formula, symmetry, theory, result
Li₂Cd₃Br₈, C2/m, r2SCAN+rVV10, electric field gradient Vzz at Li 0.059 ×10²¹ V/m²; (Vxx − Vyy)/Vzz at the Li site 0.12; Li quadrupolar coupling constant CQ (absolute value) 0.057 MHz; position of the highest-frequency peak in the lithium NQR spectrum 0.029 MHz
Ag₂CdSiTe₃Se, Cm, r2SCAN+rVV10, electric field gradient Vzz at Se 24.4 ×10²¹ V/m²; (Vxx − Vyy)/Vzz at the Se site 0.35
KLiIn2I8, P-3, r2SCAN+rVV10, electric field gradient Vzz at K -0.031 ×10²¹ V/m²; (Vxx − Vyy)/Vzz at the K site 0.00; K quadrupolar coupling constant CQ (absolute value) 0.045 MHz; position of the highest-frequency peak in the potassium NQR spectrum 0.022 MHz; electric field gradient Vzz at Li 0.00 ×10²¹ V/m²; electric field gradient Vzz at In -0.36 ×10²¹ V/m²
Ti3Al, I4/mmm, DFT-r2SCAN, electric field gradient Vzz at Al 0.37 ×10²¹ V/m²; (Vxx − Vyy)/Vzz at the Al site 0.13; Al quadrupolar coupling constant CQ (absolute value) 1.31 MHz; position of the highest-frequency peak in the aluminum NQR spectrum 0.393 MHz
TiTa₃Nb, C2/m, DFT-r2SCAN, electric field gradient Vzz at Ti 0.84 ×10²¹ V/m²; (Vxx − Vyy)/Vzz at the Ti site 0.63; Ti quadrupolar coupling constant CQ (absolute value) 5.03 MHz; position of the highest-frequency peak in the titanium NQR spectrum 1.03 MHz; electric field gradient Vzz at Nb 1.37 ×10²¹ V/m²; (Vxx − Vyy)/Vzz at the Nb site 0.64
Ca₃AgAu₆Ge₄, Imm2, DFT-r2SCAN, electric field gradient Vzz at Ag 7.69 ×10²¹ V/m²; (Vxx − Vyy)/Vzz at the Ag site 0.81
K4Y3US8, R-3m, r2SCAN+rVV10, electric field gradient Vzz at Y 1.96 ×10²¹ V/m²; (Vxx − Vyy)/Vzz at the Y site 0.28
Zr3Te, P42/n, DFT-r2SCAN, electric field gradient Vzz at Te 3.36 ×10²¹ V/m²; (Vxx − Vyy)/Vzz at the Te site 0.92
Ti₄TaZn₃, P4/mmm, DFT-r2SCAN, electric field gradient Vzz at Ta 15.5 ×10²¹ V/m²; (Vxx − Vyy)/Vzz at the Ta site 0.00; Ta quadrupolar coupling constant CQ (absolute value) 1187 MHz; position of the highest-frequency peak in the tantalum NQR spectrum 254 MHz
NaGa₂PaCl₈, P2/m, r2SCAN+rVV10, electric field gradient Vzz at Na -0.69 ×10²¹ V/m²; (Vxx − Vyy)/Vzz at the Na site 0.63; Na quadrupolar coupling constant CQ (absolute value) 1.75 MHz; position of the highest-frequency peak in the sodium NQR spectrum 0.929 MHz; electric field gradient Vzz at Ga 6.70 ×10²¹ V/m²; (Vxx − Vyy)/Vzz at the Ga site 0.51
CsLiFe2Cl8, C2/m, r2SCAN+U+rVV10, electric field gradient Vzz at Cs -7.56 ×10²¹ V/m²; (Vxx − Vyy)/Vzz at the Cs site 0.81; Cs quadrupolar coupling constant CQ (absolute value) 0.627 MHz; position of the highest-frequency peak in the cesium NQR spectrum 0.125 MHz; electric field gradient Vzz at Li -0.038 ×10²¹ V/m²; (Vxx − Vyy)/Vzz at the Li site 1
Rb₃Pr₂BiS₆, C2/m, r2SCAN+rVV10, electric field gradient Vzz at Bi -4.57 ×10²¹ V/m²; (Vxx − Vyy)/Vzz at the Bi site 0.00; Bi quadrupolar coupling constant CQ (absolute value) 46.6 MHz; position of the highest-frequency peak in the bismuth NQR spectrum 7.76 MHz
BiSeCl (bismuth selenochloride), Pnma, r2SCAN+rVV10, electric field gradient Vzz at Bi -36.8 ×10²¹ V/m²; (Vxx − Vyy)/Vzz at the Bi site 0.35; Bi quadrupolar coupling constant CQ (absolute value) 375 MHz; position of the highest-frequency peak in the bismuth NQR spectrum 61.9 MHz; electric field gradient Vzz at Se -7.25 ×10²¹ V/m²; (Vxx − Vyy)/Vzz at the Se site 0.83
MnIr₂Te₆, C2/m, DFT-r2SCAN, electric field gradient Vzz at Mn -0.78 ×10²¹ V/m²; (Vxx − Vyy)/Vzz at the Mn site 0.34; Mn quadrupolar coupling constant CQ (absolute value) 6.20 MHz; position of the highest-frequency peak in the manganese NQR spectrum 1.82 MHz
TaFeNi2, P4/mmm, DFT-r2SCAN, electric field gradient Vzz at Ni -2.42 ×10²¹ V/m²; (Vxx − Vyy)/Vzz at the Ni site 0.35; Ni quadrupolar coupling constant CQ (absolute value) 9.49 MHz; position of the highest-frequency peak in the nickel NQR spectrum 4.84 MHz
BaTiGe₂O₇, C2, DFT-r2SCAN, electric field gradient Vzz at Ba -18.0 ×10²¹ V/m²; (Vxx − Vyy)/Vzz at the Ba site 0.59; Ba quadrupolar coupling constant CQ (absolute value) 103 MHz; position of the highest-frequency peak in the barium NQR spectrum 54.3 MHz; electric field gradient Vzz at Ti -6.69 ×10²¹ V/m²; (Vxx − Vyy)/Vzz at the Ti site 0.26
PdAl₂, Pnma, DFT-r2SCAN, electric field gradient Vzz at Pd 5.27 ×10²¹ V/m²; (Vxx − Vyy)/Vzz at the Pd site 0.43; Pd quadrupolar coupling constant CQ (absolute value) 84.1 MHz; position of the highest-frequency peak in the palladium NQR spectrum 24.4 MHz
LiCaUF8, I-4, r2SCAN+U, electric field gradient Vzz at Li 0.128 ×10²¹ V/m²; (Vxx − Vyy)/Vzz at the Li site 0.00; Li quadrupolar coupling constant CQ (absolute value) 0.124 MHz; position of the highest-frequency peak in the lithium NQR spectrum 0.062 MHz; electric field gradient Vzz at Ca -0.38 ×10²¹ V/m²; (Vxx − Vyy)/Vzz at the Ca site 0.00
K₃Np₂VSe₆, C2/m, r2SCAN+rVV10, electric field gradient Vzz at V -1.14 ×10²¹ V/m²; (Vxx − Vyy)/Vzz at the V site 0.10; V quadrupolar coupling constant CQ (absolute value) 1.44 MHz; position of the highest-frequency peak in the vanadium NQR spectrum 0.307 MHz
MnNb₃S₆, P6₃22, DFT-r2SCAN, electric field gradient Vzz at Mn -2.67 ×10²¹ V/m²; (Vxx − Vyy)/Vzz at the Mn site 0.00; Mn quadrupolar coupling constant CQ (absolute value) 21.3 MHz; position of the highest-frequency peak in the manganese NQR spectrum 6.39 MHz; electric field gradient Vzz at S 2.94 ×10²¹ V/m²; (Vxx − Vyy)/Vzz at the S site 0.73
Ca₃C₃Se, P3m1, DFT-r2SCAN, electric field gradient Vzz at Se 4.02 ×10²¹ V/m²; (Vxx − Vyy)/Vzz at the Se site 0.00
AgGa₅Sn, P4/mmm, DFT-r2SCAN, electric field gradient Vzz at Ag -0.55 ×10²¹ V/m²; (Vxx − Vyy)/Vzz at the Ag site 0.00; electric field gradient Vzz at Sn -0.87 ×10²¹ V/m²; (Vxx − Vyy)/Vzz at the Sn site 0.00
C₁₂H₁₈N₂Zn, P-1, r2SCAN+rVV10, electric field gradient Vzz at Zn -14.5 ×10²¹ V/m²; (Vxx − Vyy)/Vzz at the Zn site 0.30; Zn quadrupolar coupling constant CQ (absolute value) 42.8 MHz; position of the highest-frequency peak in the zinc NQR spectrum 12.6 MHz
Sr₂LuPaO₆, P2₁/c, DFT-r2SCAN, electric field gradient Vzz at Sr -5.36 ×10²¹ V/m²; (Vxx − Vyy)/Vzz at the Sr site 0.20; Sr quadrupolar coupling constant CQ (absolute value) 39.5 MHz; position of the highest-frequency peak in the strontium NQR spectrum 6.57 MHz; electric field gradient Vzz at Lu 4.33 ×10²¹ V/m²; (Vxx − Vyy)/Vzz at the Lu site 0.27
Pb₂Mo(PO₄)(P₂O₇), P2₁/c, r2SCAN+U, electric field gradient Vzz at Mo 5.97 ×10²¹ V/m²; (Vxx − Vyy)/Vzz at the Mo site 0.04; Mo quadrupolar coupling constant CQ (absolute value) 3.17 MHz; position of the highest-frequency peak in the molybdenum NQR spectrum 0.952 MHz
CrOF, Pmmn, r2SCAN+U+rVV10, electric field gradient Vzz at Cr 1.31 ×10²¹ V/m²; (Vxx − Vyy)/Vzz at the Cr site 0.21; Cr quadrupolar coupling constant CQ (absolute value) 4.74 MHz; position of the highest-frequency peak in the chromium NQR spectrum 2.39 MHz; electric field gradient Vzz at O -1.91 ×10²¹ V/m²; (Vxx − Vyy)/Vzz at the O site 0.99
Pa3Sb4, I-43d, r2SCAN+rVV10, electric field gradient Vzz at Sb -3.62 ×10²¹ V/m²; (Vxx − Vyy)/Vzz at the Sb site 0.00; Sb quadrupolar coupling constant CQ (absolute value) 47.5 MHz; position of the highest-frequency peak in the antimony NQR spectrum 14.3 MHz
Ti₂CoAl, I4/mmm, DFT-r2SCAN, electric field gradient Vzz at Co 0.81 ×10²¹ V/m²; (Vxx − Vyy)/Vzz at the Co site 0.00; Co quadrupolar coupling constant CQ (absolute value) 8.23 MHz; position of the highest-frequency peak in the cobalt NQR spectrum 1.76 MHz; electric field gradient Vzz at Al -0.02 ×10²¹ V/m²
Zr3GeN, Cmcm, DFT-r2SCAN, electric field gradient Vzz at Ge -2.04 ×10²¹ V/m²; (Vxx − Vyy)/Vzz at the Ge site 0.68; Ge quadrupolar coupling constant CQ (absolute value) 9.65 MHz; position of the highest-frequency peak in the germanium NQR spectrum 1.55 MHz; electric field gradient Vzz at N -1.19 ×10²¹ V/m²; (Vxx − Vyy)/Vzz at the N site 0.97
Tl2AuAsSe4, C2, r2SCAN+rVV10, electric field gradient Vzz at As -4.25 ×10²¹ V/m²; (Vxx − Vyy)/Vzz at the As site 0.37; As quadrupolar coupling constant CQ (absolute value) 31.9 MHz; position of the highest-frequency peak in the arsenic NQR spectrum 16.3 MHz
La₈NiAl₂, C2/m, DFT-r2SCAN, electric field gradient Vzz at Ni 8.82 ×10²¹ V/m²; (Vxx − Vyy)/Vzz at the Ni site 0.31; Ni quadrupolar coupling constant CQ (absolute value) 34.5 MHz; position of the highest-frequency peak in the nickel NQR spectrum 17.5 MHz; electric field gradient Vzz at Al -1.26 ×10²¹ V/m²; (Vxx − Vyy)/Vzz at the Al site 0.74
LaMgGeH, P4/nmm, DFT-r2SCAN, electric field gradient Vzz at La 7.41 ×10²¹ V/m²; (Vxx − Vyy)/Vzz at the La site 0.00; La quadrupolar coupling constant CQ (absolute value) 36.9 MHz; position of the highest-frequency peak in the lanthanum NQR spectrum 7.91 MHz; electric field gradient Vzz at Mg -0.28 ×10²¹ V/m²; (Vxx − Vyy)/Vzz at the Mg site 0.00